Calculated properties

r2SCAN with HSE06's shift gives a-Zr-Hf-La-O-N (cation ratio Zr:Hf:La = 84:10:6, N/(N+O) = 0.08) (remark: a learned potential made the glass) a calculated Tauc gap of 4.05 eV and a refractive index at 633 nm of 2.240. r2SCAN with HSE06's shift predicts that a-Ge–As–Se (32 at.% Ge, 5 at.% As and 63 at.% Se) (remark: a learned potential made the glass; this method failed a lab check: Tauc gap, between like materials) has a calculated Tauc gap of 1.60 eV. r2SCAN with HSE06's shift predicts that a-TaLuO<sub>x</sub> (Ta:Lu = 93:7) (remark: a learned potential made the glass) has a calculated Tauc gap of 4.65 eV and a refractive index at 633 nm of 2.110. r2SCAN with HSE06's shift predicts that amorphous aluminum yttrium oxide (Y/(Al+Y) = 0.39) (remark: a learned potential made the glass) has a calculated Tauc gap of 5.76 eV and a refractive index at 633 nm of 1.807. r2SCAN with HSE06's shift predicts that amorphous In89W11 oxide (remark: a learned potential made the glass) has a calculated Tauc gap of 2.64 eV and a refractive index at 633 nm of 2.121. r2SCAN with HSE06's shift predicts that a-Y<sub>0.55</sub>Hf<sub>0.45</sub>O<sub>x</sub> (remark: a learned potential made the glass) has a calculated Tauc gap of 5.37 eV and a refractive index at 633 nm of 2.034. r2SCAN with HSE06's shift predicts that amorphous Ge34Se46Te20 (remark: a learned potential made the glass; this method failed a lab check: Tauc gap, between like materials) has a calculated Tauc gap of 1.10 eV. r2SCAN with HSE06's shift gives a-As–Te–Se–S (50 at.% As, 17 at.% Te, 28 at.% Se and 5 at.% S) (remark: a learned potential made the glass; this method failed a lab check: Tauc gap, between like materials) a calculated Tauc gap of 1.06 eV. r2SCAN with HSE06's shift gives a-ZrAlO<sub>x</sub> (Zr:Al = 77:23) (remark: a learned potential made the glass) a calculated Tauc gap of 5.22 eV and a refractive index at 633 nm of 2.106. r2SCAN with HSE06's shift predicts that amorphous Si71Al29 oxynitride with 39% N (remark: a learned potential made the glass) has a calculated Tauc gap of 5.29 eV and a refractive index at 633 nm of 1.742. r2SCAN with HSE06's shift gives a-La<sub>0.35</sub>Ti<sub>0.35</sub>Nb<sub>0.3</sub>O<sub>x</sub> (remark: a learned potential made the glass) a calculated Tauc gap of 4.38 eV and a refractive index at 633 nm of 2.197. r2SCAN with HSE06's shift predicts that amorphous Si33Ge29Se38 (remark: a learned potential made the glass; this method failed a lab check: Tauc gap, between like materials) has a calculated Tauc gap of 1.06 eV. r2SCAN with HSE06's shift gives a-Hf<sub>0.55</sub>Sr<sub>0.45</sub>O<sub>x</sub> (remark: a learned potential made the glass) a calculated Tauc gap of 5.37 eV and a refractive index at 633 nm of 1.920. r2SCAN with HSE06's shift predicts that a-Ta<sub>0.54</sub>Pb<sub>0.25</sub>Zr<sub>0.21</sub>O<sub>x</sub> (remark: a learned potential made the glass) has a calculated Tauc gap of 4.39 eV and a refractive index at 633 nm of 2.171. r2SCAN with HSE06's shift gives amorphous Sb49Se51 (remark: a learned potential made the glass; this method failed a lab check: Tauc gap, between like materials) a calculated Tauc gap of 0.923 eV. r2SCAN with HSE06's shift gives a-Ba<sub>0.38</sub>Te<sub>0.62</sub>O<sub>x</sub> (remark: a learned potential made the glass) a calculated Tauc gap of 3.84 eV and a refractive index at 633 nm of 1.951. r2SCAN with HSE06's shift predicts that a-Si-O-N (N/(N+O) = 0.62) (remark: a learned potential made the glass) has a calculated Tauc gap of 5.15 eV and a refractive index at 633 nm of 1.862. r2SCAN with HSE06's shift gives a-La<sub>0.35</sub>Zr<sub>0.3</sub>Si<sub>0.2</sub>Hf<sub>0.15</sub>O<sub>x</sub> (remark: a learned potential made the glass) a calculated Tauc gap of 5.54 eV and a refractive index at 633 nm of 1.997. r2SCAN with HSE06's shift gives a-La<sub>0.69</sub>Hf<sub>0.23</sub>Sc<sub>0.08</sub>O<sub>x</sub> (remark: a learned potential made the glass) a calculated Tauc gap of 5.19 eV and a refractive index at 633 nm of 2.071. r2SCAN with HSE06's shift predicts that a-Ge–As–Se (31 at.% Ge, 38 at.% As and 31 at.% Se) (remark: a learned potential made the glass; this method failed a lab check: Tauc gap, between like materials) has a calculated Tauc gap of 0.830 eV. r2SCAN with HSE06's shift gives a-Si<sub>0.5</sub>Ca<sub>0.27</sub>Al<sub>0.23</sub>O<sub>x</sub> (remark: a learned potential made the glass) a calculated Tauc gap of 6.45 eV and a refractive index at 633 nm of 1.582. r2SCAN with HSE06's shift predicts that a-Hf<sub>0.53</sub>La<sub>0.25</sub>Zr<sub>0.12</sub>Si<sub>0.1</sub>O<sub>x</sub> (remark: a learned potential made the glass) has a calculated Tauc gap of 5.53 eV and a refractive index at 633 nm of 2.041. r2SCAN with HSE06's shift predicts that a-Hf<sub>0.62</sub>La<sub>0.38</sub>O<sub>x</sub> (remark: a learned potential made the glass) has a calculated Tauc gap of 5.43 eV and a refractive index at 633 nm of 2.067. r2SCAN with HSE06's shift gives a-Ge–As–S (31 at.% Ge, 37 at.% As and 32 at.% S) (remark: a learned potential made the glass; this method failed a lab check: Tauc gap, between like materials) a calculated Tauc gap of 1.02 eV. r2SCAN with HSE06's shift gives a-Zr-Ba-O-N (cation ratio Zr:Ba = 90:10, N/(N+O) = 0.4) (remark: a learned potential made the glass) a calculated Tauc gap of 3.26 eV and a refractive index at 633 nm of 2.469. r2SCAN with HSE06's shift predicts that amorphous Zr56Hf17Si17Y10 oxynitride with 15% N (remark: a learned potential made the glass) has a calculated Tauc gap of 4.12 eV and a refractive index at 633 nm of 2.159. r2SCAN with HSE06's shift gives a-Si<sub>0.57</sub>Y<sub>0.38</sub>Al<sub>0.05</sub>O<sub>x</sub> (remark: a learned potential made the glass) a calculated Tauc gap of 6.39 eV and a refractive index at 633 nm of 1.701. r2SCAN with HSE06's shift gives a-Si<sub>0.28</sub>Sr<sub>0.26</sub>Al<sub>0.23</sub>Zr<sub>0.23</sub>O<sub>x</sub> (remark: a learned potential made the glass) a calculated Tauc gap of 5.62 eV and a refractive index at 633 nm of 1.747. r2SCAN with HSE06's shift predicts that a-Zr<sub>0.48</sub>Ta<sub>0.29</sub>Al<sub>0.18</sub>Si<sub>0.05</sub>O<sub>x</sub> (remark: a learned potential made the glass) has a calculated Tauc gap of 5.01 eV and a refractive index at 633 nm of 2.032. r2SCAN with HSE06's shift gives a-Zr<sub>0.36</sub>La<sub>0.26</sub>Si<sub>0.26</sub>Al<sub>0.12</sub>O<sub>x</sub> (remark: a learned potential made the glass) a calculated Tauc gap of 5.48 eV and a refractive index at 633 nm of 1.930. r2SCAN with HSE06's shift predicts that a-Ge–Se–S (7 at.% Ge, 73 at.% Se and 20 at.% S) (remark: a learned potential made the glass; this method failed a lab check: Tauc gap, between like materials) has a calculated Tauc gap of 1.61 eV. r2SCAN with HSE06's shift predicts that a-Al<sub>0.64</sub>Hf<sub>0.36</sub>O<sub>x</sub> (remark: a learned potential made the glass) has a calculated Tauc gap of 5.91 eV and a refractive index at 633 nm of 1.853.